formula  space group  functional  result
MoIBr3  P-1  r2SCAN+rVV10  mass per unit volume 4.79 g/cm3; energy above the lowest-energy combination of other phases 26 meV/atom; cohesive energy per atom 2.97 eV per atom
Li2SrCaP2  P-3m1  r2SCAN meta-GGA  mass per unit volume 2.73 g/cm3; energy above the lowest-energy combination of other phases 10 meV/atom; cohesive energy per atom 3.47 eV per atom
RbMgPdF5  Imma  r2SCAN+rVV10  mass per unit volume 4.37 g/cm3; energy above the lowest-energy combination of other phases 23 meV/atom; cohesive energy per atom 4.23 eV per atom
Tl2CdO2  P-3m1  r2SCAN+rVV10  mass per unit volume 10.00 g/cm3; cohesive energy per atom 3.27 eV per atom